Computed values

According to HSE06-D3(BJ), the band of the symmetric N-H stretch of weakly hydrogen-bonded NH2 bonded to Si (the lower in wavenumber of 2 such; 4 modes per cell) at the reacting site before the step N-H* + HfCl4 → N-HfCl3* + HCl on α-cristobalite SiO2(101) surface with 4.9 NH2/nm² (1.6 nm² cell) (remark: one of several forms of this termination) has a mean length of the stretching bonds of 1.015 Å.

At the r²SCAN+rVV10 level, the band of the symmetric Si-H stretch of SiH2 bonded to Ge and Si (mixed with the Si-H stretch of SiH3 bonded to Si; one mode per cell) at the reacting site after the step Si2H6(g) → Si2H5* + H* (at neighbouring atoms of two dimers in one row (bare Si and bare Ge)) on clean Si(001)-(2×1) surface (2.4 nm² cell) (remark: the product may have lower forms) shows a mean length of the stretching bonds of 1.486 Å, a Cartesian force constant between the bond's two atoms (along the bond) of 16.6 eV/Å² and a share of the named motion in the band of 54 %.